Simulation summary

[r²SCAN] tetragonal MnPt5As [P4/mmm]: abs. cross section per particle volume (small sphere in water, 400–700 nm) = 12 μm²/μm³, abs. cross section per particle volume (small sphere in water, 700–1350 nm) = 3.5 μm²/μm³
[r²SCAN] tetragonal BaPt4Ge4 [I4/m]: abs. cross section per particle volume (small sphere in water, 400–700 nm) = 12 μm²/μm³, abs. cross section per particle volume (small sphere in water, 700–1350 nm) = 5.1 μm²/μm³
[r²SCAN] Y12MgCu6 [Im-3]: abs. cross section per particle volume (small sphere in water, 400–700 nm) = 24 μm²/μm³, abs. cross section per particle volume (small sphere in water, 700–1350 nm) = 6.0 μm²/μm³
[r²SCAN+U] Sr2FeAlO6 [Fm-3m]: abs. cross section per particle volume (small sphere in water, 400–700 nm) = 24 μm²/μm³, abs. cross section per particle volume (small sphere in water, 700–1350 nm) = 3.3 μm²/μm³
[r²SCAN] tetragonal SrPt2Sb2 [P4/nmm]: abs. cross section per particle volume (small sphere in water, 400–700 nm) = 25 μm²/μm³, abs. cross section per particle volume (small sphere in water, 700–1350 nm) = 7.0 μm²/μm³
[r²SCAN] tetragonal Li4Pt2AlGe [P-4m2]: abs. cross section per particle volume (small sphere in water, 400–700 nm) = 41 μm²/μm³, abs. cross section per particle volume (small sphere in water, 700–1350 nm) = 2.1 μm²/μm³
[r²SCAN] C14 NdOs2: abs. cross section per particle volume (small sphere in water, 400–700 nm) = 11 μm²/μm³, abs. cross section per particle volume (small sphere in water, 700–1350 nm) = 3.3 μm²/μm³
[r²SCAN] rhombohedral Zr2ZnC [R-3m]: abs. cross section per particle volume (small sphere in water, 400–700 nm) = 14 μm²/μm³, abs. cross section per particle volume (small sphere in water, 700–1350 nm) = 6.1 μm²/μm³
[r²SCAN] cubic Ta5AuS [F-43m]: abs. cross section per particle volume (small sphere in water, 400–700 nm) = 11 μm²/μm³, abs. cross section per particle volume (small sphere in water, 700–1350 nm) = 4.3 μm²/μm³
[r²SCAN] tetragonal CrNi4Cu [P4/mmm]: abs. cross section per particle volume (small sphere in water, 400–700 nm) = 13 μm²/μm³, abs. cross section per particle volume (small sphere in water, 700–1350 nm) = 3.6 μm²/μm³
[r²SCAN] BaOsO3 [Pm-3m]: abs. cross section per particle volume (small sphere in water, 400–700 nm) = 14 μm²/μm³, abs. cross section per particle volume (small sphere in water, 700–1350 nm) = 21 μm²/μm³
[r²SCAN] tetragonal Zr4CuZn [P4/mcc]: abs. cross section per particle volume (small sphere in water, 400–700 nm) = 17 μm²/μm³, abs. cross section per particle volume (small sphere in water, 700–1350 nm) = 3.9 μm²/μm³
[r²SCAN] tetragonal Sc2AlGe2 [P4/mbm]: abs. cross section per particle volume (small sphere in water, 400–700 nm) = 10 μm²/μm³, abs. cross section per particle volume (small sphere in water, 700–1350 nm) = 4.1 μm²/μm³
[r²SCAN] rhombohedral YRh4CuSn2 [R-3m]: abs. cross section per particle volume (small sphere in water, 400–700 nm) = 13 μm²/μm³, abs. cross section per particle volume (small sphere in water, 700–1350 nm) = 6.1 μm²/μm³
[r²SCAN] rhombohedral Ag4Zn [R-3m]: abs. cross section per particle volume (small sphere in water, 400–700 nm) = 26 μm²/μm³, abs. cross section per particle volume (small sphere in water, 700–1350 nm) = 1.2 μm²/μm³
[r²SCAN] YbRhAl [Pnma]: abs. cross section per particle volume (small sphere in water, 400–700 nm) = 17 μm²/μm³, abs. cross section per particle volume (small sphere in water, 700–1350 nm) = 4.9 μm²/μm³
[r²SCAN+rVV10] Pt2SbS6 [C2/m]: abs. cross section per particle volume (small sphere in water, 400–700 nm) = 5.8 μm²/μm³, abs. cross section per particle volume (small sphere in water, 700–1350 nm) = 1.9 μm²/μm³
[r²SCAN] hexagonal Mg2Cu3Ge [P63/mmc]: abs. cross section per particle volume (small sphere in water, 400–700 nm) = 13 μm²/μm³, abs. cross section per particle volume (small sphere in water, 700–1350 nm) = 4.2 μm²/μm³
[r²SCAN] tetragonal La2NiPd3Ga4 [P-4m2]: abs. cross section per particle volume (small sphere in water, 400–700 nm) = 26 μm²/μm³, abs. cross section per particle volume (small sphere in water, 700–1350 nm) = 5.1 μm²/μm³
[r²SCAN] rhombohedral Sc2Ru3Ga [R-3m]: abs. cross section per particle volume (small sphere in water, 400–700 nm) = 13 μm²/μm³, abs. cross section per particle volume (small sphere in water, 700–1350 nm) = 4.0 μm²/μm³
[r²SCAN] hexagonal MgFe6P4 [P-6m2]: abs. cross section per particle volume (small sphere in water, 400–700 nm) = 14 μm²/μm³, abs. cross section per particle volume (small sphere in water, 700–1350 nm) = 5.3 μm²/μm³
[r²SCAN] tetragonal DyPt2Ge2 [I4/mmm]: abs. cross section per particle volume (small sphere in water, 400–700 nm) = 23 μm²/μm³, abs. cross section per particle volume (small sphere in water, 700–1350 nm) = 6.0 μm²/μm³
[r²SCAN] Mg5Pt6Ga [Immm]: abs. cross section per particle volume (small sphere in water, 400–700 nm) = 19 μm²/μm³, abs. cross section per particle volume (small sphere in water, 700–1350 nm) = 5.1 μm²/μm³
[r²SCAN] orthorhombic YW3B4 [Pmm2]: abs. cross section per particle volume (small sphere in water, 400–700 nm) = 11 μm²/μm³, abs. cross section per particle volume (small sphere in water, 700–1350 nm) = 4.2 μm²/μm³
[r²SCAN] Pd2SnSb [Pmma]: abs. cross section per particle volume (small sphere in water, 400–700 nm) = 21 μm²/μm³, abs. cross section per particle volume (small sphere in water, 700–1350 nm) = 4.6 μm²/μm³
[r²SCAN] CaPd6Cu6 [Immm]: abs. cross section per particle volume (small sphere in water, 400–700 nm) = 18 μm²/μm³, abs. cross section per particle volume (small sphere in water, 700–1350 nm) = 5.9 μm²/μm³
[r²SCAN] Sc2HfIr9 [P4/mmm]: abs. cross section per particle volume (small sphere in water, 400–700 nm) = 13 μm²/μm³, abs. cross section per particle volume (small sphere in water, 700–1350 nm) = 3.5 μm²/μm³
[r²SCAN] La2Ni4Ge3Sb [P4mm]: abs. cross section per particle volume (small sphere in water, 400–700 nm) = 19 μm²/μm³, abs. cross section per particle volume (small sphere in water, 700–1350 nm) = 8.9 μm²/μm³
[r²SCAN] orthorhombic BaMg6Zn6 [Immm]: abs. cross section per particle volume (small sphere in water, 400–700 nm) = 9.5 μm²/μm³, abs. cross section per particle volume (small sphere in water, 700–1350 nm) = 2.4 μm²/μm³
[r²SCAN+rVV10] monoclinic NiBi3Te [P21/m]: abs. cross section per particle volume (small sphere in water, 400–700 nm) = 11 μm²/μm³, abs. cross section per particle volume (small sphere in water, 700–1350 nm) = 4.3 μm²/μm³
[r²SCAN] tetragonal Ba2Zn3In5 [P-4m2]: abs. cross section per particle volume (small sphere in water, 400–700 nm) = 14 μm²/μm³, abs. cross section per particle volume (small sphere in water, 700–1350 nm) = 5.8 μm²/μm³
[r²SCAN] hexagonal TmRu2 [P63/mmc]: abs. cross section per particle volume (small sphere in water, 400–700 nm) = 10 μm²/μm³, abs. cross section per particle volume (small sphere in water, 700–1350 nm) = 3.3 μm²/μm³